Calculated properties

Zn2Al2InMnS8 [C2/m] was studied in OFR2 (remark: doubtful: it includes the strain energy of another functional's geometry), where its ΔH_mix relative to Zn₂In₃MnS₈ (R3̄m) and Zn₂Al₃MnS₈ (R3̄m) equals 11.14 meV per atom.